First-principles data

Crystal; Symmetry; Theory; Shortest distance from Cr to its first shell of neighbours [Å]; Longest distance from Cr to its first shell of neighbours [Å]
V2MnCrO8; C2/m; DFT-LDA; 1.886; 1.945
CrPd3Co2O6; C2/m; DFT (PBEsol); 1.936; 1.937
CrTi2HfN4; P2/m; DFT-LDA; 2.099; 2.107
CrPtO2; C2/m; DFT (PBE); 1.982; 1.982